r2SCAN-D4//ωB97X-D3(BJ) predicts that the gas-phase ion-pair formation e⁻ + Co(MeCp)(C4H6) → Co(C4H6)⁺ + MeCp⁻ + e⁻ (ligand: butadiene) (remark: not checked against measurements) has a 0 K thermochemical limit for the reaction of 9.26 eV. r2SCAN-D4//ωB97X-D3(BJ) predicts that the reaction Co(CF3)(CO)3(g) + e⁻ → Co(CO)3⁻(g) + CF3(g) (remark: not checked against measurements; the double hybrid and the other functionals disagree; a ground state's spin is unsure) has a 0 K thermochemical limit for the reaction of -0.13 eV. ωB97M-V//ωB97X-D3(BJ) gives the gas-phase dissociative ionization e⁻ + CoCp(C4H6) → Co(C4H6) + Cp⁺ + 2 e⁻ (ligand: butadiene) (remark: not checked against measurements; the double hybrid and the other functionals disagree; a ground state's spin is unsure) a 0 K thermochemical limit for the reaction of 12.17 eV. r2SCAN-D4//ωB97X-D3(BJ) predicts that the gas-phase ion-pair formation e⁻ + BCl2(iPr-amd) → BCl2⁻ + iPr-amd⁺ (rearranged) + e⁻ (iPr-amd: N,N'-diisopropylacetamidinato) (remark: not checked against measurements) has a 0 K thermochemical limit for the reaction of 9.59 eV. ωB97M-V//ωB97X-D3(BJ) predicts that the gas-phase dissociative ionization e⁻ + TiH(vinyl)3 → Ti(vinyl)3⁺ + H + 2 e⁻ (remark: not checked against measurements) has a 0 K thermochemical limit for the reaction of 8.59 eV. CCSD(T)//ωB97X-D3(BJ) gives the gas-phase ion-pair formation e⁻ + SiBr(OMe)3 → Si(OMe)3⁺ + Br⁻ + e⁻ (remark: not checked against measurements) a 0 K thermochemical limit for the reaction of 7.19 eV. B2GP-PLYP-D3(BJ)//ωB97X-D3(BJ) predicts that the gas-phase dissociative ionization e⁻ + P(NH2)(OtBu)2 → P(NH2)(OtBu)⁺ + OtBu + 2 e⁻ (remark: not checked against measurements) has a 0 K thermochemical limit for the reaction of 9.68 eV. B2GP-PLYP-D3(BJ)//ωB97X-D3(BJ) gives the gas-phase dissociative electron attachment e⁻ + S(NEtMe)2 → S(NEtMe)⁻ + NEtMe (remark: not checked against measurements) a 0 K thermochemical limit for the reaction of 0.81 eV. r2SCAN-D4//ωB97X-D3(BJ) predicts that the gas-phase dissociative electron attachment e⁻ + Ge(NH2)(dmamp) → Ge(NH2) + dmamp⁻ (dmamp: 1-dimethylamino-2-methyl-2-propoxo) (remark: not checked against measurements) has a 0 K thermochemical limit for the reaction of 2.10 eV. CCSD(T)//ωB97X-D3(BJ) gives the gas-phase dissociative electron attachment e⁻ + TeH(NHtBu) → Te(NHtBu) + H⁻ (remark: not checked against measurements) a 0 K thermochemical limit for the reaction of 1.84 eV. CCSD(T)//ωB97X-D3(BJ) predicts that the gas-phase dissociative electron attachment e⁻ + ScH(iPr)2 → ScH(iPr)⁻ + iPr (remark: not checked against measurements) has a 0 K thermochemical limit for the reaction of 2.08 eV. r2SCAN-D4//ωB97X-D3(BJ) predicts that the gas-phase dissociative ionization e⁻ + SbMe2(NHtBu) → SbMe(NHtBu) + CH3⁺ + 2 e⁻ (remark: not checked against measurements) has a 0 K thermochemical limit for the reaction of 12.35 eV. B2GP-PLYP-D3(BJ)//ωB97X-D3(BJ) predicts that the gas-phase ion-pair formation e⁻ + Co(C2Me2)(CO)2(NO) → Co(C2Me2)(CO)2⁺ + NO⁻ + e⁻ (C2Me2: 2-butyne) (remark: not checked against measurements) has a 0 K thermochemical limit for the reaction of 7.59 eV. r2SCAN-D4//ωB97X-D3(BJ) predicts that the gas-phase dissociative electron attachment e⁻ + PH2(NiPr2) → PH(NiPr2) + H⁻ (remark: not checked against measurements) has a 0 K thermochemical limit for the reaction of 2.24 eV. B2GP-PLYP-D3(BJ)//ωB97X-D3(BJ) gives the gas-phase dissociative electron attachment e⁻ + Ru(CO)2(tBu-dad) → Ru(CO)(tBu-dad)⁻ + CO (tBu-dad: 1,4-di-tert-butyl-1,4-diazabutadiene) (remark: not checked against measurements; a ground state's spin is unsure) a 0 K thermochemical limit for the reaction of 1.00 eV. CCSD(T)//ωB97X-D3(BJ) gives the gas-phase dissociative electron attachment e⁻ + SiCl2(NHtBu) → SiCl2⁻ + NHtBu (remark: not checked against measurements) a 0 K thermochemical limit for the reaction of 1.39 eV. CCSD(T)//ωB97X-D3(BJ) gives the gas-phase ion-pair formation e⁻ + GaMe2(nBu) → GaMe2⁺ + nBu⁻ + e⁻ (remark: not checked against measurements) a 0 K thermochemical limit for the reaction of 9.09 eV. ωB97M-V//ωB97X-D3(BJ) predicts that the gas-phase dissociative ionization e⁻ + Ru(CO)2(tBu-dad) → Ru(CO)2⁺ + tBu-dad + 2 e⁻ (tBu-dad: 1,4-di-tert-butyl-1,4-diazabutadiene) (remark: not checked against measurements; far from the other functionals; a ground state's spin is unsure) has a 0 K thermochemical limit for the reaction of 9.97 eV. r2SCAN-D4//ωB97X-D3(BJ) predicts that the gas-phase dissociative ionization e⁻ + BMe3(PMe3) → BMe3 + PMe3⁺ + 2 e⁻ (remark: not checked against measurements) has a 0 K thermochemical limit for the reaction of 8.26 eV. PBE0-D3(BJ)//ωB97X-D3(BJ) predicts that the gas-phase ion-pair formation e⁻ + TeMe(SMe) → TeMe⁻ + SMe⁺ (rearranged) + e⁻ (remark: not checked against measurements) has a 0 K thermochemical limit for the reaction of 8.56 eV. B2GP-PLYP-D3(BJ)//ωB97X-D3(BJ) predicts that the gas-phase dissociative electron attachment e⁻ + Ti(OMe)4(OMe2) → Ti(OMe)3(OMe2) + OCH3⁻ (remark: not checked against measurements) has a 0 K thermochemical limit for the reaction of 2.59 eV. CCSD(T)//ωB97X-D3(BJ) gives the gas-phase dissociative electron attachment e⁻ + SiMe3(StBu) → SiMe2(StBu) + CH3⁻ (remark: not checked against measurements) a 0 K thermochemical limit for the reaction of 3.76 eV. ωB97M-V//ωB97X-D3(BJ) predicts that the gas-phase dissociative electron attachment e⁻ + P(NEt2)2(OH) → P(NEt2)2 + OH⁻ (remark: not checked against measurements) has a 0 K thermochemical limit for the reaction of 2.46 eV. B2GP-PLYP-D3(BJ)//ωB97X-D3(BJ) predicts that the gas-phase dissociative ionization e⁻ + Al(OH)(Me-amd)2 → Al(Me-amd)2 + OH⁺ + 2 e⁻ (Me-amd: N,N'-dimethylacetamidinato) (remark: not checked against measurements) has a 0 K thermochemical limit for the reaction of 18.60 eV.